HSE run on EuIn4, (110) slab, about 9 Å thick, with Sn for the outermost In (remark: doubtful) finished: density of electronic states g(E) within roughly 0.2 eV on either side of the Fermi level = 0.307 states/eV per atom
r²SCAN run on Au3Ag4Sn2 (space group C2/m), (001) surface, 16.7 Å film (remark: doubtful) finished: density of electronic states g(E) within roughly 0.2 eV on either side of the Fermi level = 0.297 states/eV per atom
GGA-PBEsol run on RhCu5 (space group Cmmm, orthorhombic) finished: density of electronic states g(E) within roughly 0.2 eV on either side of the Fermi level = 0.506 states/eV per atom, Hill-averaged shear modulus GH = 56.76 GPa, VRH Young's modulus = 154.5 GPa, VRH Poisson's ratio = 0.361, longitudinal wave velocity of the polycrystalline aggregate = 5.136 km s⁻¹, transverse elastic wave velocity in the polycrystal = 2.395 km s⁻¹
r²SCAN run on rhodium monoarsenide, (100) slab, about 11 Å thick, with Zr for the outermost As finished: density of electronic states g(E) within roughly 0.2 eV on either side of the Fermi level = 0.387 states/eV per atom
HISS run on Hf5Rh4Zn (110) (space group P4/mmm, tetragonal), 9.3 Å film finished: density of electronic states g(E) within roughly 0.2 eV on either side of the Fermi level = 0.396 states/eV per atom
r2SCAN+rVV10 run on SiTe (space group R-3m), sheet, 1 layer finished: density of electronic states g(E) within roughly 0.2 eV on either side of the Fermi level = 0.102 states/eV per atom
HSE run on TiRuAgAl (space group I-4m2, tetragonal) finished: density of electronic states g(E) within roughly 0.2 eV on either side of the Fermi level = 0.470 states/eV per atom, mean Fermi speed = 4.864 10⁵ m/s
SOGGA run on Mg2Sc3Pd4, (0001) slab, about 9 Å thick (on the ordered crystal's own axes), with Y for the outermost Sc finished: density of electronic states g(E) within roughly 0.2 eV on either side of the Fermi level = 0.707 states/eV per atom